According to r2SCAN+D3(BJ), BiSbTe5 (Cm) has a bulk modulus of 11 GPa.

At the MACE-MPA-0 (machine-learned potential) level, Sc2SnSiO7 (Cm) shows a bulk modulus of 117 GPa.

According to PET-OMAD-S (machine-learned potential), Al3P2As (Pmn21) has a bulk modulus of 78 GPa.

According to DFT (PBEsol), CoNi5Mg2C2 (I4/mmm) has a bulk modulus of 194 GPa.